Relaxed structures from a DFT study of interstitial H near the interface of orthorhombic Hf0.5Zr0.5O2(100) on amorphous Al2O3

They can include metastable forms and reference structures, such as a clean host or a free molecule. Learned potentials proposed many of the starting structures, and made any amorphous part.

A periodic cell (Al54HHf25O181Zr25, charge +1), relaxed in r2SCAN:
286
Lattice="11.3069 0 0 0.0483 11.343 0 0 0 24.4208" pbc="T T T"
O 7.12 3.95 0
O 6.2 1.593 0.069
O 1.371 3.457 0.129
O 8.622 6.131 0.149
O 3.632 8.174 0.109
O 7.471 8.71 0.118
O 4.444 10.802 0.124
O 4.695 4.468 0.218
O 10.01 10.085 0.348
O 9.043 2.19 0.518
O 11.132 6.488 0.502
O 1.777 10.973 0.672
Zr 6.444 11.094 0.927
Zr 4.154 6.359 1.047
Zr 8.874 4.259 1.131
Zr 1.952 1.807 1.175
Zr 11.099 8.346 1.224
Hf 1.067 5.118 1.415
H 1.214 10.805 1.44
Hf 9.874 0.632 1.541
Hf 5.58 3.045 1.46
Hf 7.553 7.217 1.502
Hf 3.373 9.664 1.515
O 3.808 1.847 1.806
O 1.577 8.604 2.037
O 8.178 10.967 1.967
O 10.667 4.055 2.063
O 5.95 6.153 2.218
O 9.457 7.931 2.401
O 0.456 1.131 2.465
O 7.341 3.404 2.546
O 2.801 5.643 2.524
O 5.158 10.187 2.478
O 6.071 1.218 2.693
O 1.657 3.393 2.743
O 3.908 7.982 2.735
O 8.389 5.675 2.786
O 10.637 10.259 2.816
O 0.388 6.42 3.09
O 7.134 8.523 3.126
O 2.682 10.889 3.144
O 9.424 1.747 3.223
O 4.897 3.943 3.208
Zr 4.372 0.634 3.747
Zr 8.843 9.659 3.708
Zr 11.158 2.896 3.782
Zr 2.133 7.433 3.796
Zr 6.616 5.129 3.869
Hf 7.575 1.831 4.077
Hf 3.098 4.089 4.116
Hf 9.893 6.367 4.076
Hf 5.375 8.641 4.121
Hf 0.833 10.893 4.142
O 3.183 2.016 4.608
O 0.96 8.857 4.646
O 7.73 11.104 4.618
O 10.017 4.331 4.65
O 5.462 6.606 4.698
O 0.164 1.284 5.13
O 2.428 5.827 5.123
O 9.234 8.097 5.085
O 4.71 10.385 5.131
O 6.952 3.524 5.18
O 5.817 1.299 5.365
O 1.327 3.556 5.387
O 8.116 5.828 5.38
O 3.575 8.124 5.38
O 10.382 10.371 5.414
O 8.85 2.011 5.825
O 4.354 4.281 5.833
O 11.141 6.559 5.806
O 6.64 8.842 5.819
O 2.104 11.08 5.846
Zr 1.962 1.796 6.42
Zr 8.759 4.077 6.425
Zr 4.239 6.362 6.422
Zr 11.019 8.624 6.415
Zr 6.523 10.903 6.406
Hf 9.99 0.611 6.734
Hf 0.976 5.141 6.73
Hf 7.782 7.41 6.726
Hf 5.509 2.871 6.752
Hf 3.279 9.689 6.757
O 6.098 6.242 7.247
O 3.801 1.703 7.289
O 10.601 3.969 7.291
O 1.554 8.57 7.288
O 8.336 10.809 7.305
O 0.47 1.102 7.739
O 2.746 5.651 7.715
O 7.275 3.403 7.768
O 9.54 7.941 7.767
O 5.069 10.192 7.808
O 6.162 1.146 8.033
O 8.469 5.663 7.993
O 3.917 7.948 8.004
O 10.665 10.195 8.027
O 1.628 3.381 8.05
O 0.387 6.279 8.45
O 9.412 1.758 8.482
O 4.906 3.968 8.486
O 7.178 8.494 8.46
O 2.7 10.794 8.504
Zr 6.636 5.156 9.027
Zr 2.134 7.378 9.021
Zr 4.403 0.575 9.06
Zr 11.121 2.858 9.065
Zr 8.856 9.707 9.095
Hf 0.837 10.813 9.305
Hf 7.617 1.85 9.427
Hf 3.111 3.999 9.377
Hf 9.899 6.385 9.365
Hf 5.399 8.572 9.417
O 5.375 6.529 9.826
O 3.194 1.957 9.937
O 0.934 8.801 9.91
O 10.07 4.358 9.994
O 7.715 11.169 9.966
O 2.446 5.722 10.249
O 0.195 1.184 10.313
O 7.017 3.582 10.361
O 9.31 8.107 10.422
O 4.745 10.326 10.517
O 8.069 5.887 10.554
O 10.308 10.434 10.631
O 5.741 1.348 10.717
O 1.312 3.472 10.73
O 3.529 8.057 10.668
O 6.797 8.893 11.008
O 8.89 2.014 11.168
O 4.362 4.224 11.221
O 11.129 6.599 11.186
O 2.107 10.906 11.191
Zr 1.879 1.545 11.549
Zr 4.106 6.27 11.65
Zr 8.626 4.164 11.67
Zr 11.067 8.755 11.657
Zr 6.521 10.864 11.712
Hf 0.806 5.046 11.905
Hf 7.889 7.42 11.972
Hf 3.394 9.537 12.12
Hf 10.009 0.612 12.181
Hf 5.334 2.736 12.226
O 5.912 6.845 12.341
O 10.454 4.114 12.665
O 2.356 5.923 12.746
O 8.446 10.681 12.707
O 3.424 1.969 12.775
O 1.51 8.535 12.79
O 0.385 1.634 12.95
O 7.093 3.399 12.978
O 8.325 5.715 13.114
O 9.68 8.089 13.135
O 11.117 10.359 13.117
O 6.11 0.924 13.218
O 5.205 9.798 13.188
O 3.815 7.71 13.44
O 7.388 8.265 13.839
O 9.413 1.974 13.919
O 1.363 3.872 13.92
Al 5.627 7.811 13.894
O 2.864 10.457 13.896
Al 10.96 2.974 13.961
O 4.408 3.816 14.126
Al 2.104 7.168 14.054
Al 8.671 9.517 14.087
Al 2.892 2.905 14.197
Al 1.196 9.93 14.2
Al 7.907 2.739 14.376
O 0.308 6.372 14.467
Al 10.181 7.364 14.747
Al 7.678 5.754 14.758
O 5.926 6.096 14.792
Al 6.388 0.348 14.852
Al 4.206 9.961 15.007
Al 4.471 5.187 15.194
O 1.567 8.436 15.29
O 7.773 10.572 15.261
O 8.078 4.152 15.434
Al 0.958 4.965 15.408
O 2.754 5.832 15.365
O 10.026 9.065 15.405
O 6.96 1.843 15.506
O 5.261 8.538 15.491
O 2.35 2.115 15.572
O 10.796 3.871 15.598
O 0.761 10.995 15.636
O 8.919 6.614 15.742
O 5.047 11.338 15.807
Al 1.639 0.917 16.517
O 3.22 9.951 16.521
Al 11 9.984 16.587
Al 9.362 3.997 16.668
O 4.439 4.892 16.947
Al 2.195 8.655 16.948
Al 6.104 8.159 16.997
Al 8.193 10.317 16.957
Al 7.298 2.005 17.199
O 1.158 5.24 17.226
O 9.049 2.339 17.285
O 7.841 8.642 17.328
O 6.636 6.468 17.418
O 9.795 10.915 17.444
Al 2.916 5.677 17.462
Al 4.318 11.013 17.487
O 7.261 0.305 17.737
Al 8.546 6.896 17.663
O 0.442 1.401 17.754
O 3.075 7.399 17.774
O 0.705 9.193 17.814
O 2.763 0.639 17.871
Al 5.929 4.871 17.902
O 5.323 9.431 17.92
O 6.419 3.216 17.969
O 8.957 5.087 17.994
Al 10.081 1.213 18.208
O 10.321 7.158 18.245
Al 0.21 5.865 18.597
O 5.029 0.29 19.012
Al 1.613 1.102 19.177
O 3.084 5.366 19.294
Al 11.329 8.349 19.293
Al 6.864 0.116 19.451
O 1.195 7.02 19.5
Al 4.972 9.247 19.604
O 1.644 2.859 19.74
O 5.821 4.973 19.663
O 7.957 6.826 19.713
O 10.161 2.124 19.775
O 10.829 4.749 19.773
Al 3.038 7.259 19.753
Al 9.014 5.145 19.942
O 4.963 7.508 19.869
O 3.195 9.228 19.856
O 8.732 0.194 19.971
O 0.494 11.207 19.989
O 9.797 8.91 20.106
Al 3.025 3.896 20.224
O 4.415 2.843 20.285
O 8.087 3.71 20.308
Al 6.28 6.485 20.33
O 6.405 10.022 20.348
Al 4.41 1.096 20.433
O 6.771 1.632 20.369
Al 0.051 3.213 20.402
Al 6.237 3.388 20.399
O 2.726 0.574 20.537
Al 8.562 1.987 20.627
Al 10.188 10.603 20.599
Al 2.027 10.263 20.761
O 0.79 8.966 20.981
Al 8.883 7.705 21.126
O 9.296 5.999 21.555
O 3.009 7.188 21.811
O 2.504 4.285 21.933
O 4.99 0.324 21.961
O 7.711 8.701 22.039
O 0.186 2.751 22.11
O 6.386 6.271 22.067
Al 6.297 10.309 22.088
O 6.158 3.54 22.234
O 10.136 10.586 22.347
O 8.691 2.071 22.407
O 0.457 6.346 22.444
Al 0.266 8.099 22.4
O 2.758 10.129 22.449
Al 2.121 5.894 22.64
O 5.267 8.919 22.558
Al 3.565 8.569 22.803
Al 1.764 2.964 22.894
O 9.854 7.995 22.879
Al 3.653 0.161 23.102
Al 6.548 7.785 23.106
Al 7.195 2.507 23.304
Al 10.036 6.006 23.269
Al 10.155 2.473 23.409
Al 6.035 4.986 23.379
Al 8.776 9.566 23.387
O 7.395 10.877 23.373
O 2.686 1.579 23.45
Al 11.346 10.68 23.672
O 10.029 4.235 23.757
O 0.766 9.022 23.792
O 11.139 1.061 24.174
O 5.916 6.674 24.328
O 2.419 5.852 24.371

A periodic cell (Al54HHf25O181Zr25, charge -1), relaxed in r2SCAN:
286
Lattice="11.3069 0 0 0.0483 11.343 0 0 0 24.4208" pbc="T T T"
O 4.734 10.624 0.007
O 6.288 1.576 0.106
O 8.637 6.154 0.149
O 3.606 8.177 0.1
O 7.341 8.74 0.105
O 1.344 3.466 0.163
O 4.716 4.447 0.245
O 9.735 10.042 0.246
O 2.405 11.182 0.44
O 11.178 6.62 0.537
O 9.172 2.189 0.568
Zr 6.534 11.041 0.905
Zr 4.163 6.375 1.042
H 0.336 10.61 1.04
Zr 2 1.737 1.12
Zr 8.896 4.248 1.137
Zr 11.112 8.599 1.249
Hf 1.043 5.179 1.389
Hf 10.012 0.515 1.532
Hf 5.6 3.023 1.468
Hf 7.584 7.244 1.481
Hf 3.401 9.738 1.478
O 3.86 1.863 1.834
O 10.671 4.134 2.105
O 1.623 8.665 2.061
O 8.223 10.97 2.054
O 5.987 6.175 2.202
O 9.467 7.944 2.399
O 0.517 1.131 2.482
O 7.37 3.409 2.542
O 2.806 5.663 2.5
O 5.171 10.223 2.498
O 6.113 1.232 2.729
O 3.946 7.974 2.734
O 1.669 3.414 2.769
O 8.403 5.683 2.792
O 10.59 10.211 2.913
O 0.432 6.412 3.149
O 7.125 8.529 3.124
O 9.487 1.729 3.227
O 4.92 3.972 3.213
O 2.724 10.907 3.166
Zr 4.409 0.652 3.741
Zr 8.799 9.652 3.738
Zr 11.19 2.895 3.756
Zr 2.158 7.45 3.766
Zr 6.634 5.138 3.852
Hf 7.638 1.826 4.049
Hf 9.922 6.366 4.049
Hf 3.102 4.098 4.088
Hf 5.367 8.657 4.108
Hf 0.878 10.892 4.099
O 3.216 2.034 4.63
O 10.04 4.334 4.669
O 5.487 6.617 4.702
O 0.99 8.863 4.663
O 7.749 11.126 4.67
O 0.205 1.278 5.128
O 2.461 5.833 5.119
O 9.257 8.081 5.099
O 6.988 3.521 5.166
O 4.732 10.394 5.154
O 5.837 1.307 5.386
O 1.347 3.561 5.404
O 8.125 5.83 5.385
O 3.595 8.133 5.386
O 10.403 10.371 5.45
O 8.888 2.018 5.838
O 4.382 4.291 5.842
O 11.156 6.562 5.827
O 6.677 8.855 5.816
O 2.125 11.081 5.849
Zr 1.984 1.798 6.403
Zr 8.783 4.081 6.404
Zr 4.257 6.36 6.404
Zr 11.041 8.627 6.403
Zr 6.539 10.915 6.41
Hf 10.022 0.61 6.724
Hf 5.531 2.877 6.733
Hf 0.993 5.146 6.717
Hf 7.804 7.412 6.715
Hf 3.297 9.695 6.752
O 3.82 1.706 7.307
O 10.62 3.978 7.309
O 6.114 6.252 7.255
O 1.573 8.578 7.304
O 8.353 10.823 7.332
O 0.489 1.105 7.746
O 2.759 5.657 7.715
O 7.288 3.407 7.762
O 9.553 7.948 7.776
O 5.082 10.193 7.827
O 6.179 1.148 8.047
O 8.487 5.664 7.998
O 3.935 7.948 8.011
O 10.683 10.193 8.044
O 1.649 3.38 8.058
O 9.431 1.763 8.498
O 4.923 3.972 8.497
O 0.404 6.281 8.466
O 7.19 8.497 8.47
O 2.716 10.799 8.516
Zr 6.651 5.159 9.015
Zr 2.149 7.379 9.016
Zr 4.417 0.582 9.058
Zr 11.138 2.863 9.057
Zr 8.871 9.709 9.088
Hf 0.852 10.811 9.304
Hf 7.635 1.85 9.42
Hf 3.126 4.001 9.368
Hf 9.91 6.388 9.36
Hf 5.41 8.575 9.414
O 5.388 6.53 9.836
O 0.949 8.802 9.924
O 3.212 1.962 9.955
O 10.088 4.361 10.011
O 7.727 11.17 9.985
O 2.467 5.72 10.249
O 0.207 1.178 10.318
O 7.041 3.581 10.353
O 9.318 8.105 10.426
O 4.757 10.327 10.534
O 8.078 5.886 10.558
O 10.314 10.432 10.64
O 5.751 1.351 10.727
O 1.321 3.471 10.732
O 3.539 8.059 10.678
O 6.803 8.892 11.024
O 8.899 2.011 11.182
O 4.376 4.222 11.238
O 11.137 6.6 11.196
O 2.123 10.904 11.207
Zr 1.887 1.544 11.544
Zr 8.631 4.16 11.666
Zr 4.114 6.269 11.651
Zr 11.073 8.749 11.656
Zr 6.532 10.862 11.714
Hf 0.804 5.039 11.904
Hf 7.893 7.415 11.975
Hf 3.408 9.534 12.132
Hf 10.018 0.603 12.18
Hf 5.33 2.724 12.234
O 5.916 6.842 12.352
O 10.454 4.108 12.674
O 2.355 5.923 12.74
O 8.452 10.681 12.726
O 3.422 1.958 12.79
O 1.518 8.529 12.796
O 0.392 1.63 12.951
O 7.093 3.384 12.981
O 8.322 5.703 13.12
O 9.676 8.079 13.129
O 11.128 10.351 13.116
O 6.099 0.912 13.227
O 5.213 9.787 13.214
O 3.821 7.699 13.449
O 7.388 8.257 13.845
O 9.421 1.956 13.925
O 1.359 3.877 13.908
Al 5.631 7.808 13.91
O 2.869 10.444 13.915
Al 10.962 2.962 13.963
O 4.402 3.798 14.144
Al 2.107 7.161 14.054
Al 8.662 9.509 14.101
Al 2.879 2.9 14.2
Al 1.199 9.916 14.203
Al 7.911 2.714 14.374
O 0.299 6.365 14.471
Al 10.164 7.349 14.742
Al 7.677 5.724 14.765
O 5.926 6.076 14.795
Al 6.369 0.327 14.86
Al 4.199 9.95 15.04
Al 4.465 5.178 15.197
O 1.577 8.426 15.29
O 7.744 10.544 15.277
O 8.093 4.122 15.437
Al 0.949 4.955 15.405
O 2.749 5.824 15.354
O 10.02 9.049 15.39
O 6.971 1.814 15.504
O 5.255 8.522 15.518
O 2.286 2.127 15.565
O 10.798 3.845 15.604
O 0.745 10.981 15.631
O 8.901 6.606 15.738
O 5.028 11.341 15.827
Al 1.575 0.931 16.516
O 3.221 9.936 16.552
Al 10.971 9.979 16.581
Al 9.366 3.936 16.689
O 4.422 4.876 16.944
Al 6.074 8.145 17.043
Al 2.181 8.649 16.955
Al 8.144 10.296 16.984
Al 7.286 1.976 17.203
O 1.152 5.237 17.213
O 9.03 2.294 17.332
O 7.817 8.615 17.344
O 6.616 6.443 17.424
O 9.752 10.88 17.428
Al 2.907 5.672 17.461
Al 4.286 11.026 17.525
O 0.366 1.386 17.748
Al 8.531 6.868 17.666
O 7.195 0.282 17.75
O 2.716 0.653 17.848
O 3.081 7.393 17.756
O 0.684 9.184 17.796
O 6.39 3.191 17.936
Al 5.909 4.843 17.905
O 8.961 5.06 17.982
O 5.335 9.456 17.963
O 10.309 7.153 18.215
Al 10.02 1.138 18.319
Al 0.198 5.869 18.576
O 4.967 0.324 19.064
Al 1.544 1.104 19.154
O 3.077 5.37 19.279
Al 11.307 8.35 19.278
Al 6.8 0.141 19.477
O 1.188 7.028 19.465
O 1.631 2.876 19.704
O 5.795 4.941 19.659
O 7.962 6.774 19.7
Al 3.033 7.264 19.745
Al 4.973 9.247 19.654
O 10.171 2.169 19.819
O 10.828 4.769 19.76
O 4.975 7.496 19.833
O 3.183 9.223 19.83
O 8.773 0.243 19.854
Al 9.01 5.125 19.948
O 0.413 11.187 19.914
O 9.758 8.887 20.073
Al 3.012 3.902 20.213
O 4.388 2.833 20.295
O 8.055 3.709 20.299
Al 6.274 6.455 20.321
O 6.787 1.624 20.425
Al 0.067 3.252 20.42
Al 6.207 3.366 20.434
O 6.358 10.086 20.435
O 2.617 0.566 20.497
Al 4.284 1.091 20.505
Al 10.154 10.575 20.572
Al 8.574 2.012 20.65
Al 2.006 10.251 20.756
O 0.756 8.968 20.948
Al 8.898 7.65 21.13
O 9.3 5.95 21.564
O 2.991 7.206 21.768
O 2.491 4.339 21.895
O 4.809 0.372 22.04
O 6.334 6.216 22.046
O 7.688 8.574 22.012
O 0.204 2.829 22.121
Al 6.07 10.416 22.171
O 6.137 3.512 22.251
O 10.064 10.579 22.301
O 8.72 2.106 22.427
O 0.462 6.374 22.444
Al 0.258 8.125 22.396
O 2.753 10.108 22.407
O 5.219 8.863 22.452
Al 2.123 5.926 22.622
O 9.85 7.984 22.819
Al 3.535 8.57 22.796
Al 1.774 3.054 22.918
Al 6.488 7.761 23.059
Al 3.485 0.126 23.339
Al 7.203 2.499 23.303
Al 10.057 6.05 23.301
Al 8.669 9.542 23.285
O 7.36 10.878 23.275
O 2.796 1.755 23.376
Al 10.198 2.505 23.439
Al 6.023 4.962 23.391
Al 11.197 10.67 23.712
O 10.074 4.277 23.793
O 0.738 9.093 23.753
O 11.188 1.065 24.095
O 2.452 5.841 24.337
O 5.898 6.646 24.296
O 7.156 3.945 24.404

A periodic cell (Al54HHf25O181Zr25, charge +1), relaxed in r2SCAN:
286
Lattice="11.3069 0 0 0.0483 11.343 0 0 0 24.4208" pbc="T T T"
O 7.101 3.959 0.047
O 6.218 1.577 0.093
O 1.376 3.421 0.147
O 3.61 8.197 0.118
O 4.492 10.78 0.079
O 4.69 4.487 0.229
O 8.592 6.141 0.15
O 7.482 8.747 0.151
O 10.068 10.153 0.373
O 8.983 2.19 0.482
O 11.111 6.292 0.504
O 1.841 11.024 0.511
Zr 10.88 8.2 0.918
Zr 6.448 11.074 0.945
Zr 4.141 6.387 1.043
Zr 1.919 1.678 1.133
Zr 8.873 4.268 1.127
Hf 1.111 5.034 1.448
Hf 3.266 9.768 1.433
Hf 5.558 3.028 1.457
Hf 7.512 7.224 1.508
Hf 9.888 0.647 1.559
O 3.794 1.813 1.796
O 10.658 3.996 2.044
O 1.37 8.601 1.975
O 8.181 10.971 1.969
O 5.902 6.2 2.247
O 9.477 7.942 2.386
O 5.092 10.2 2.448
O 0.436 1.164 2.511
O 2.841 5.632 2.546
O 7.324 3.419 2.556
O 6.069 1.21 2.705
O 3.772 8.038 2.737
H 0.898 9.005 2.735
O 1.657 3.394 2.78
O 8.374 5.695 2.781
O 10.577 10.348 2.892
O 0.412 6.306 3.137
O 7.104 8.547 3.109
O 2.63 10.906 3.111
O 9.401 1.781 3.23
O 4.9 3.919 3.22
Zr 4.353 0.626 3.723
Zr 8.825 9.676 3.711
Zr 11.153 2.918 3.788
Zr 6.606 5.127 3.868
Zr 2.137 7.336 3.856
Hf 7.564 1.845 4.081
Hf 3.107 4.056 4.128
Hf 9.902 6.369 4.072
Hf 5.32 8.634 4.083
Hf 0.801 10.987 4.138
O 0.957 8.873 4.529
O 3.166 1.998 4.62
O 7.735 11.12 4.628
O 10.001 4.349 4.661
O 5.429 6.603 4.695
O 9.239 8.104 5.076
O 4.687 10.374 5.109
O 0.132 1.324 5.168
O 6.943 3.536 5.194
O 2.446 5.798 5.154
O 5.801 1.295 5.371
O 1.329 3.558 5.413
O 8.104 5.841 5.376
O 3.559 8.107 5.399
O 10.401 10.383 5.449
O 8.831 2.021 5.845
O 11.17 6.579 5.796
O 6.623 8.842 5.793
O 2.085 11.088 5.846
O 4.357 4.27 5.85
Zr 1.957 1.802 6.441
Zr 8.75 4.088 6.428
Zr 4.251 6.353 6.442
Zr 11.015 8.636 6.404
Zr 6.516 10.896 6.394
Hf 9.978 0.623 6.749
Hf 0.968 5.138 6.746
Hf 7.778 7.427 6.713
Hf 3.268 9.696 6.746
Hf 5.513 2.864 6.762
O 6.106 6.249 7.25
O 3.797 1.708 7.302
O 10.592 3.977 7.303
O 1.548 8.57 7.261
O 8.325 10.809 7.306
O 2.742 5.651 7.726
O 0.466 1.106 7.759
O 7.276 3.408 7.785
O 9.544 7.951 7.751
O 5.06 10.196 7.799
O 6.16 1.147 8.042
O 8.469 5.674 7.993
O 3.911 7.953 8.009
O 10.658 10.201 8.043
O 1.62 3.386 8.067
O 9.408 1.76 8.499
O 4.908 3.978 8.494
O 0.384 6.285 8.455
O 7.175 8.503 8.451
O 2.694 10.792 8.503
Zr 6.64 5.16 9.032
Zr 2.134 7.382 9.021
Zr 4.399 0.574 9.061
Zr 11.117 2.86 9.079
Zr 8.853 9.712 9.096
Hf 0.832 10.822 9.31
Hf 7.61 1.857 9.437
Hf 3.112 4.004 9.383
Hf 9.897 6.389 9.363
Hf 5.398 8.577 9.413
O 5.375 6.535 9.824
O 3.193 1.96 9.938
O 0.936 8.805 9.906
O 10.069 4.365 10.001
O 7.72 11.176 9.973
O 0.19 1.188 10.331
O 2.445 5.73 10.254
O 7.007 3.587 10.38
O 9.313 8.11 10.417
O 4.75 10.327 10.519
O 8.07 5.89 10.556
O 10.309 10.435 10.64
O 5.742 1.348 10.721
O 1.313 3.475 10.739
O 3.53 8.062 10.67
O 6.805 8.899 11.004
O 8.89 2.021 11.178
O 4.361 4.23 11.224
O 11.13 6.604 11.19
O 2.111 10.908 11.196
Zr 1.887 1.548 11.553
Zr 4.109 6.276 11.65
Zr 8.631 4.168 11.676
Zr 11.074 8.757 11.655
Zr 6.527 10.868 11.714
Hf 0.809 5.052 11.909
Hf 7.893 7.426 11.97
Hf 3.402 9.541 12.121
Hf 10.017 0.616 12.185
Hf 5.347 2.746 12.223
O 5.918 6.851 12.336
O 10.46 4.115 12.671
O 2.363 5.926 12.748
O 8.45 10.684 12.714
O 3.438 1.97 12.769
O 1.518 8.539 12.792
O 0.396 1.633 12.958
O 7.102 3.403 12.989
O 8.334 5.721 13.114
O 9.685 8.093 13.133
O 11.122 10.359 13.123
O 6.121 0.929 13.222
O 5.215 9.801 13.194
O 3.823 7.712 13.438
O 7.395 8.266 13.841
O 9.425 1.971 13.923
O 1.374 3.872 13.92
Al 5.634 7.811 13.893
O 2.876 10.457 13.903
Al 10.971 2.973 13.964
O 4.42 3.817 14.12
Al 2.115 7.17 14.055
Al 8.68 9.517 14.089
Al 2.905 2.907 14.189
Al 1.207 9.928 14.198
Al 7.916 2.729 14.38
O 0.318 6.373 14.466
Al 10.189 7.362 14.737
Al 7.681 5.745 14.754
O 5.931 6.092 14.781
Al 6.403 0.339 14.851
Al 4.217 9.961 15.014
Al 4.478 5.183 15.194
O 1.587 8.435 15.29
O 7.785 10.563 15.273
O 8.091 4.148 15.431
Al 0.969 4.966 15.408
O 2.761 5.828 15.365
O 10.038 9.058 15.408
O 6.986 1.823 15.515
O 5.265 8.531 15.492
O 2.374 2.105 15.558
O 10.81 3.87 15.599
O 0.779 10.989 15.639
O 8.931 6.605 15.736
O 5.07 11.329 15.819
Al 1.681 0.904 16.508
O 3.234 9.954 16.533
Al 11.014 9.979 16.586
Al 9.374 3.986 16.662
O 4.443 4.879 16.945
Al 2.212 8.649 16.949
Al 6.113 8.142 16.994
Al 8.206 10.306 16.97
Al 7.323 1.983 17.208
O 1.162 5.242 17.229
O 9.074 2.326 17.272
O 7.857 8.624 17.327
O 6.645 6.443 17.384
Al 2.925 5.671 17.465
O 9.812 10.912 17.452
Al 4.346 11 17.501
Al 8.549 6.874 17.623
O 0.483 1.403 17.739
O 7.288 0.29 17.776
O 3.097 7.393 17.764
O 0.713 9.176 17.808
O 2.811 0.659 17.867
O 6.45 3.214 17.942
Al 5.935 4.852 17.897
O 5.357 9.42 17.924
O 8.98 5.077 17.994
Al 10.126 1.216 18.184
O 10.307 7.147 18.292
Al 0.222 5.859 18.608
O 5.048 0.22 19.067
Al 1.646 1.112 19.168
O 3.104 5.367 19.293
Al 0.046 8.35 19.297
Al 6.91 0.095 19.498
O 1.216 7.017 19.487
Al 4.995 9.275 19.612
O 1.661 2.867 19.737
O 5.821 4.946 19.663
O 7.891 6.813 19.653
Al 3.055 7.268 19.746
O 10.17 2.123 19.752
O 10.843 4.748 19.795
O 3.205 9.231 19.819
Al 9.042 5.158 19.938
O 4.968 7.521 19.869
O 0.518 11.218 19.972
O 8.751 0.175 20.061
O 9.817 8.946 20.101
Al 3.038 3.906 20.238
O 6.798 1.649 20.345
O 4.429 2.846 20.316
Al 6.236 6.457 20.344
Al 4.417 1.099 20.448
Al 0.065 3.201 20.402
O 8.117 3.741 20.355
O 6.458 9.99 20.401
O 2.74 0.576 20.523
Al 6.257 3.389 20.457
Al 8.583 1.99 20.633
Al 2.049 10.262 20.74
Al 10.247 10.626 20.657
Al 8.787 7.746 20.901
O 0.801 8.965 20.955
O 9.346 6.171 21.512
O 3.041 7.193 21.81
O 2.491 4.325 21.931
O 4.988 0.34 21.974
O 0.199 2.757 22.11
O 6.409 6.259 22.074
O 7.872 8.64 22.093
Al 6.274 10.362 22.129
O 6.211 3.52 22.278
O 8.722 2.039 22.399
O 0.451 6.406 22.436
Al 0.257 8.168 22.411
O 2.816 10.113 22.394
O 10.31 10.517 22.408
Al 2.11 5.934 22.646
O 5.333 8.901 22.565
Al 3.612 8.568 22.801
Al 1.776 2.998 22.899
Al 3.623 0.165 23.114
Al 6.628 7.782 23.117
Al 10.036 6.011 23.261
O 9.977 8.001 23.318
O 2.732 1.634 23.383
Al 7.28 2.492 23.384
Al 10.167 2.471 23.405
Al 6.041 4.978 23.401
Al 8.846 9.616 23.415
O 7.441 10.883 23.355
O 9.951 4.232 23.688
O 0.905 8.996 23.796
Al 0.274 10.71 23.833
O 11.157 1.121 24.227
O 5.928 6.694 24.336
O 2.407 5.858 24.384
